Calculated properties

[harmonic transition-state theory on rev-vdW-DF2] reaction Al(N(CH3)2)(CH3)* → Al(CH3)* + N(CH3)2* on Mo(321) (remark: this method missed its lab check on barriers): log10(kf/s⁻¹) at 200 °C = 11.8, log10(kf/s⁻¹) at 300 °C = 12.0, log10(kf/s⁻¹) at 400 °C = 12.2, 300 °C reverse rate constant per site at unit coverages, log10(k/s⁻¹) = 6.4
[harmonic transition-state theory on optB88-vdW//rev-vdW-DF2] the reaction Ru(cyclo[CCHCHCHCHCH])* → Ru* + cyclo[CCHCHCHCHCH]* on Ru(0001) (remark: the same calculation in rev-vdW-DF2 missed its lab check on barriers): log10(kf/s⁻¹) at 200 °C = 9.3, log10(kf/s⁻¹) at 300 °C = 10.0, log10(kf/s⁻¹) at 400 °C = 10.4, 300 °C reverse rate constant per site at unit coverages, log10(k/s⁻¹) = 10.3